Computed values

ωB97M(2)//PBE0-D3(BJ) gives the gas-phase reaction MoO2F → MoOF + O (remark: not checked against measurements) a reaction enthalpy at 298 K of 623.8 kJ/mol.
RPBE//PBE0-D3(BJ) predicts that the gas-phase reaction AlH(CH3)2 → Al(CH3)2 + H (remark: not checked against measurements) has a reaction enthalpy at 298 K of 325.3 kJ/mol.
rev-vdW-DF2//r2SCAN+rVV10 predicts that the reaction WCl5 → WCl4* + Cl* at a full inhibitor layer of acetylacetone (enol) (bound by Hacac → C5H7O2* + ½ H2; 3.4 per nm²), less one molecule per cell, on pristine TiN(100) (lateral cell area: 1.78 nm²) (remark: not checked against measurements; from a constrained structure, not a true saddle) has an energy of the transition state with respect to the separated reactants of -2.27 eV, an activation energy from the adsorbed state of 0.02 eV and a ΔE‡ shift of the TS level by the inhibitor (inhibited − uninhibited, best site on each) of 1.99 eV.
CCSD(T)//ωB97X-D3(BJ) gives PdOBr → PdBr + O (gas phase) (remark: not checked against measurements) a bond dissociation energy at 0 K of 2.52 eV.
HSE06 ΔSCF on r2SCAN+rVV10 geometries gives a Hf atom (bonded to 4 Cl, and to 2 N of the surface) of intact adsorbed HfCl4 on AlN (10-10) face with all top aluminum sites singly occupied by NH2 and all top nitrogen sites singly occupied by hydrogen (areal coverage of 1.08 per square nanometer) (remark: not checked against measurements; less sure for a transition metal in a compound) a Hf 4f7/2 binding energy shift relative to Hf bonded to 4 Cl in gas-phase HfCl4 of -3.26 eV.
ωB97X-D3(BJ) predicts that gaseous ZrF(NMe2)⁺ (doublet, cation of: (dimethylamido)fluorozirconium) has a Zr-F internuclear distance of 1.860 Å, a Zr-N internuclear distance of 1.921 Å and a F–Zr–N angle of 106 °.
B3LYP-D4/C-PCM with no outer waters predicts that the aqueous species Fe(C5H9NO2)(OH)(H2O)4²⁺ (octahedral, sextet, ligand bound by 1 carboxyl O, protonated at amine N; ligand, in any protonation state: L-prolinate) has an O–H bond length for the most positively charged H of 0.972 Å, a zero-point vibrational energy (ZPVE) of 681.2 kJ/mol and a coordination number of Fe of 6.
harmonic transition-state theory on optB88-vdW//rev-vdW-DF2 predicts that the reaction CCHCHC(CC)CC* → CCHCHCCC* + C2* on Ru(10-11) (remark: the same calculation in rev-vdW-DF2 missed its lab check on barriers; the barrier may be far too high, as the path may not begin at the reactant's lowest pose) has a 200 °C forward rate constant, log10(k/s⁻¹) of 2.9, a 300 °C forward rate constant, log10(k/s⁻¹) of 4.9, a 400 °C forward rate constant, log10(k/s⁻¹) of 6.2 and a base-10 logarithm of the per-site reverse rate constant in s⁻¹ at 300 °C and unit coverages of 1.1.
scalar-relativistic r2SCAN gives a single gas-phase pair of neutral N and Ag atoms (most stable electronic state found within the spin-unrestricted approach) a net number of unpaired spins at a separation of 1 Å of 2, a net number of unpaired spins at a separation of 1.1 Å of 2, a net number of unpaired spins at a separation of 1.2 Å of 2, a net number of unpaired spins at a separation of 1.3 Å of 2, a net number of unpaired spins at a separation of 1.4 Å of 2 and a net number of unpaired spins at a separation of 1.5 Å of 2.
PW6B95-D3(BJ)//ωB97X-D3(BJ) gives the pre-reaction complex for the gas-phase abstraction reaction TaI5 + SiCl3 → TaI4 + SiCl3I (total electron spin 1/2) (remark: not checked against measurements; strong spin-orbit coupling is left out) a ΔH_298 with respect to the isolated reactants of -18.3 kJ/mol.
HSE06 ΔSCF on r2SCAN geometries predicts that Ge on Si's site next to interstitial Cu in diamond cubic Si in Fd-3m (charge +1, atom: Si with 3 Si at 2.35 to 2.39 Å, 1 Cu at 2.44 Å and 1 Ge at 2.44 Å, 2.4 Å from the defect) (remark: such values missed their lab check; one k-point can split like atoms by about 0.3 eV; the frozen core may make Si's shifts 10 to 20% too large) has a Si 2p core-level shift relative to the perfect crystal of 0.52 eV.
optB88-vdW//rev-vdW-DF2 predicts that the reaction SiClCH3* → SiCH3* + Cl* on Si-terminated C49-TiSi2(021) (axes a < c < b) (remark: not checked against measurements) has a reaction energy for separately adsorbed reactants and products of -0.54 eV.
ωB97M-V//PBE0-D3(BJ) predicts that the gas-phase reaction WI2 → WI + I has a bond dissociation enthalpy at 298 K of 293.7 kJ/mol, a reaction Gibbs free energy at 298 K and 1 bar of 261 kJ/mol, a reaction Gibbs free energy at 500 K and 1 bar of 237 kJ/mol and a reaction Gibbs free energy at 700 K and 1 bar of 213 kJ/mol.
RPBE predicts that the Σ9 (110) twist grain boundary in fcc Rh (remark: not checked against measurements; the cut leaves faces that lie above the crystal's plain ones) has a work of separation, W_sep of 3.06 J/m².
rev-vdW-DF2//r2SCAN+rVV10 gives the reaction O-H* + Hf(NMe2)4 → O-Hf(NMe2)3* + HNMe2 (Hf(NMe2)4 = tetrakis(dimethylamido)hafnium) at a full inhibitor layer of 1,3-dimethylimidazol-2-ylidene (bound by IMe + H* → C5H9N2*; 0.8 per nm²) on amorphous HfO2 surface with an OH density of 6.7 nm⁻² (lateral cell area: 1.19 nm²) (remark: not checked against measurements; one patch of a glass that a learned potential made) an energy of the transition state with respect to the separated reactants of -1.60 eV, a ΔE‡ shift of the TS level by the inhibitor (inhibited − uninhibited, best site on each) of 0.07 eV, a reaction energy with the products still adsorbed, referenced to the separated reactants of -2.88 eV and a reaction energy from the separated reactants to the separated products of -1.90 eV.
r2SCAN+rVV10 with HSE06 band edges predicts that the point defect Al_In in indium(III) arsenide (using elemental reference phases for the atomic chemical potentials) (remark: not checked against measurements) has a midgap formation energy of -0.40 eV and a most stable charge state with the Fermi level at midgap of 0.00 e.